Calculated properties

BeP2 (C2/c), In substituting for P (site 2 of 5), 1 in 32 by hybrid DFT (HSE06) (remark: doubtful: it includes the strain energy of another functional's geometry) → energy of substitution 2.62 eV
BaCu4P2 (C2/m), As substituting for P, 1 in 10 by DFT-PBEsol → energy of substitution 0.31 eV
triclinic AgSO$_4$ (P$\bar{1}$, #2), P atom occupying a S lattice site (PS), 1/6 substitution by DFT (r2SCAN) → energy of substitution -2.00 eV
rhombohedral Mo$_3$Te$_4$ (R$\bar{3}$, #148), I atom occupying a Te lattice site (ITe) (3-fold site), 1/16 substitution by hybrid DFT (HSE06) (remark: doubtful: it includes the strain energy of another functional's geometry) → energy of substitution -0.25 eV
Na2HgSnSe4 (I-4), Ga substituting for Hg, 1 in 4 by r2SCAN+D3(BJ) (remark: doubtful: it includes the strain energy of another functional's geometry) → energy of substitution -0.38 eV
monoclinic BeHg$_5$Te$_6$ (Cm, #8), Ga atom occupying a Hg lattice site (GaHg) (site 1 of 3), 1/15 substitution by SOGGA → energy of substitution 0.25 eV
TlAgLi<sub>2</sub>Cl<sub>6</sub> (R3), Al<sub>Tl</sub> defect, 1-in-4 replacement by DFT-PBEsol → energy of substitution -3.25 eV
1T-TiTe$_2$, Ga atom occupying a Ti lattice site (GaTi), 1/9 substitution by DFT (r2SCAN) (remark: doubtful: it includes the strain energy of another functional's geometry) → energy of substitution 2.46 eV